- the reactant complex of the gas-phase silylation AlF3 + SiHCl3 → Al(SiCl3)F2 + HF, singlet: r2SCAN-D4//ωB97X-D3(BJ) (remark: not checked against measurements) H_rel (298 K, separated reactants as zero) -52.0 kJ mol⁻¹
- initial complex formed between PtCl2(CO) and N2H4 in the gas phase before the oxidative-addition step that yields Pt(NH2)2Cl2(CO), spin-zero state: r2SCAN-D4//ωB97X-D3(BJ) (remark: not checked against measurements) H_rel (298 K, separated reactants as zero) -210.2 kJ mol⁻¹
- gas-phase TaCl5···AlH(CH3)2 adduct formed prior to ligand exchange to TaHCl4 and Al(CH3)2Cl, spin-zero state: ωB97M-V//ωB97X-D3(BJ) (remark: not checked against measurements) H_rel (298 K, separated reactants as zero) -76.8 kJ mol⁻¹
- product complex of the gas-phase silylation Co(tmeda)Cl2 + SiH4 → Co(tmeda)(SiH3)Cl + HCl, quartet; tmeda: tetramethylethylenediamine: ωB97M-V//ωB97X-D3(BJ) (remark: not checked against measurements) H_rel (298 K, separated reactants as zero) 118.4 kJ mol⁻¹